Calculated properties

r²SCAN shifted to the HSE06 gap + SOC gives LaBiGeO5 (Pbca) a refractive index along the a axis at 589 nm of 2.08, a refractive index along the b axis at 589 nm of 2.06 and a real part of the refractive index for E ∥ c at 589 nm of 2.06. r²SCAN predicts that Ca8Rh2In (C2) has an average volume per atom of 31.9 Å³/atom. r²SCAN gives Mo₃W₂Nb₂ (C2/m) a 4d orbital population per Nb atom (occupied states) of 4.2, an occupied Nb 4d band center relative to the Fermi level of -2.32 eV, a 5d orbital population per W atom (occupied states) of 4.8, an occupied W 5d band center relative to the Fermi level of -2.63 eV, a 4d orbital population per Mo atom (occupied states) of 5.2 and an occupied Mo 4d band center relative to the Fermi level of -2.55 eV. r²SCAN+rVV10 shifted to the HSE06 gap gives Zn₂YCsCl₈ (R3̄) a direct absorption onset at α = 1 μm⁻¹ of 5.33 eV, a calculated absorption edge offset above E_g of 0.08 eV, a direct absorption onset at α = 10 μm⁻¹ of 6.27 eV, an absorption coefficient at 589 nm from direct transitions of 0.00 per μm and an ideal solar cell efficiency for a 0.5 μm thick absorber with direct absorption only of 0.0 %. r²SCAN predicts that Ti₂MgO₅ (P2₁) has an elastic constant C46 of 5.1 GPa. r²SCAN gives Sc4Cu2ZnGa (R-3m) a 3d orbital population per Sc atom (occupied states) of 1.9, an occupied Sc 3d band center relative to the Fermi level of -1.80 eV, a 3d orbital population per Cu atom (occupied states) of 9.7, an occupied Cu 3d band center relative to the Fermi level of -3.20 eV, a 3d orbital population per Zn atom (occupied states) of 9.9 and an occupied Zn 3d band center relative to the Fermi level of -7.25 eV. r²SCAN+U shifted to the HSE06 gap predicts that VHfF₆ (Fm3̄m) has a long-wavelength refractive index of 1.48, an electronic contribution to the dielectric constant of 2.19, a refractive index at 589 nm of 1.50, an Abbe number V_d of 26, a direct absorption onset at α = 1 μm⁻¹ of 4.25 eV and a calculated absorption edge offset above E_g of 0.31 eV. r²SCAN predicts that Zn₃PdTi₄ (Pmma) has a formation energy per atom of -0.31 eV per atom.